Compound	Symmetry	System	Method	Remark	Result	lab value
Ti3PtS4Se2Te2	P1	-	BEEF-vdW	-	V/N 24.0 Å^3/atom	-
HfZr2Ti3N6	C2/m	-	PBEsol	doubtful: it relaxed to a cell whose proportions differ from the given one's by over 8%	V/N 10.5 Å^3/atom	-
PtMn	P4/mmm	-	rev-vdW-DF2	doubtful: the run may have ended in a false, metastable or unconverged electronic or spin state	electronic density of states near the Fermi level (within about 0.4 eV) 0.569 states/eV per atom; maximum spin magnetic moment on a single atom 3.601 μB	ordered moment 4.3 μB (for Mn, neutron diffraction)
In5PAs4	No. 119	+2.4% biaxial strain in the (001) plane	SevenNet-l3i5+D3(BJ) (machine-learned potential)	-	E_strain 7.028 meV/atom; mean in-plane stress (negative in compression) 1.664 GPa	-
Hg4CdMg2S7	No. 160	+1.5% biaxial strain in the (0001) plane, other dimensions held	PBEsol	-	E_strain 4.592 meV/atom; mean in-plane stress (negative in compression) 1.950 GPa	-
TiMoZrTe6	No. 146	-	HSE06	-	electronic density of states near the Fermi level (within about 0.4 eV) 0.252 states/eV per atom; spin polarisation of the electronic states near the Fermi level 36.50 %; maximum spin magnetic moment on a single atom 2.124 μB	-
SnLaAl	No. 129	-	HISS+SOC	-	computed electronic band gap 0.00 eV	-
tetragonal ZrO2	-	+1.5% shear strain between [100] and [001]	PBEsol	-	minimum optical phonon frequency ω_min at the Γ point (imaginary modes negative) 115.9 cm⁻¹; average ε_∞ 5.586; polarization-averaged long-wavelength refractive index 2.364	ZrO2 (tetragonal, P42/nmc): refractive index 2.05 (film, visible region, approximate); unstrained ZrO2 (tetragonal, P42/nmc): electronic permittivity 4.9 (orientation average)
MgO	P42/mnm	-	optB88-vdW	-	computed electronic band gap 3.35 eV	MgO (Fm-3m): band gap 7.8 eV (direct)
PbSrBa2S4	No. 10	-	r2SCAN	-	mass per unit volume 4.819 g/cm³; mean NN distance 3.079 Å; a-axis lattice constant 7.600 Å; unit cell dimension b 4.399 Å; length of lattice vector c 7.625 Å; lattice parameter β (conventional cell) 109.5 deg	-
BiGa2Ir4Nb4Sb	No. 82	-	mBEEF	-	V/N 18.7 Å^3/atom	-
NiPt2CoSi2	No. 160	+0.75% biaxial strain in the (0001) plane	r2SCAN	-	electronic density of states near the Fermi level (within about 0.2 eV) 0.327 states/eV per atom; E_strain 1.276 meV/atom; mean in-plane stress (negative in compression) 1.936 GPa	-